Computed values

4H-SiC, P_{Si}–V_{C}, hexagonal (h) Si site and quasicubic (k) C site, spin moment 0 μB (q = +3) and 1 μB (q = +2), metastable at q = +2
functional: r2SCAN
remark: the pair isn't bound at some charges
mass-weighted displacement ΔQ between charge states +3 and +2: 1.62 amu^½ Å
maximum atomic displacement between charge states +3 and +2: 0.19 Å

2H-AlN, Zn_{Al}–V_{N}, total magnetic moment 0 μB for q = +2 and 1 μB for q = +1
functional: HSE06
mass-weighted displacement ΔQ between charge states +2 and +1: 2.97 amu^½ Å
maximum atomic displacement between charge states +2 and +1: 0.32 Å

hexagonal GaN, Mn_{Ga}–S_{N}, total spin moment of 4 μB in the +1 charge state and 5 μB in the 0 charge state, with a metastable structure in the +1 charge state
functional: DD-r2SCAN
mass-weighted displacement ΔQ between charge states +1 and 0: 1.55 amu^½ Å
maximum atomic displacement between charge states +1 and 0: 0.17 Å

m-HfO2, Ba_{Hf}–F_{O}, oxygen site having 3 hafnium neighbours, mean distance 2.08 Å, excess of spin-up over spin-down worth 0 μB at charge +1 and 1 μB at charge 0
functional: r2SCAN
remark: one charge is never the lowest (negative U)
mass-weighted displacement ΔQ between charge states +1 and 0: 5.01 amu^½ Å
maximum atomic displacement between charge states +1 and 0: 0.47 Å